First-principles data

Compound  Symmetry  Case  Functional  Remark  Result
Co$_2$LaGe$_2$  I4/mmm, No. 139  -  PBEsol  -  electronic DOS in a window of about ±0.2 eV centered on the Fermi energy 0.875 states/eV per atom
In$_2$Tl$_3$Cl$_2$Br$_3$  Cm, No. 8  (001)-plane biaxial strain: -2.4%  PBEsol  without LO-TO splitting  highest Γ-point phonon frequency 133 1/cm
Ar  Pm-3n, No. 223  under 6 GPa  rVV10  -  volume 24.7 A^3/atom
Ag$_2$PdY$_3$  P4/mmm, No. 123  -  rev-vdW-DF2  -  electronic DOS in a window of about ±0.2 eV centered on the Fermi energy 0.730 states/eV per atom
NbTi$_2$Zr$_3$N$_6$  P3m1, No. 156  -  r2SCAN  -  electronic DOS in a window of about ±0.4 eV centered on the Fermi energy 0.382 states/eV per atom
GeS2  P3121  +1.5% biaxial strain in the (0001) plane, other dimensions held  CHGNet 0.3.0 (machine-learned potential)  without LO-TO splitting  highest Γ-point phonon frequency 326 1/cm
As$_4$Se$_3$  R-3m, No. 166  under 1.5 GPa  LDA  -  volume 20.7 A^3/atom
AuTa  P2$_1$/m, No. 11  using the VAu cell parameters  BEEF-vdW  doubtful  electronic DOS in a window of about ±0.2 eV centered on the Fermi energy 0.698 states/eV per atom